Computed values

* pristine Mo(110), surface Mo atom (bonded to 10 Mo, and to In of the adsorbate; level with the adsorbate-free surface's top heavy atom; one of 3 alike) beside intact adsorbed InMe3, coverage 0.89 per nm²: r2SCAN+rVV10 (remark: partly dissociated, with a bond stretched by over 18%; at best metastable, as a reacted form is lower) shortest bond length Mo-Mo 2.65 Å, longest bond length Mo-Mo 3.21 Å, bond length Mo-In (to the adsorbate) 2.92 Å